DFT results

formula & case & theory & Sc 3d weight in the excess-electron MO of the relaxed anion [%] & C 2p weight in the excess-electron MO of the relaxed anion [%] & Sc 4s weight in the excess-electron MO of the relaxed anion [%] & fraction of the relaxed anion's excess-electron orbital outside the occupied free-atom shells [%] & √⟨r²⟩ of the excess-electron orbital at the anion's equilibrium structure [Å] \\
\hline
gaseous ScCp2H & name: bis(cyclopentadienyl)hydridoscandium & ωB97M-V//ωB97X-D3(BJ) & 62 & 12 & 12 & 13 & 1.8 \\